Computed values

Task: estimate the WC result for neutral F at an interstitial site (F_i) in ordered Mg0.5Zn0.5O [P4/mmm] (32-atom cell, from the pure elements) (remark: doubtful: it includes the strain energy of another functional's geometry).
Answer: formation energy 2.05 eV

Q: What does PBEsol give for K2AlF5 [P4/mmm]?
A: The bulk modulus is 29 GPa.